[DFT (PBE)] cubic CoCu2Au [F-43m]: mean atomic volume = 13.5 Å³ per atom
[DFT (PBEsol)] CsCl-type ruthenium monosilicide: mean atomic volume = 12.3 Å³ per atom
[PET-OMat-S (machine-learned potential)] orthorhombic NbVTaCN2 [Amm2], +1.5% biaxial strain in the (010) plane: mean atomic volume = 11.2 Å³ per atom
[PET-MAD-S 1.6 (machine-learned potential)] rhombohedral In3Sc4N7 [R3m]: mean atomic volume = 11.8 Å³ per atom